First-principles data

When the (110) facet of tetragonal Ca₂PtAu in P4/mmm, #123 (5.0 Å film) is calculated with HSE03, the calculated band gap is 0.00 eV.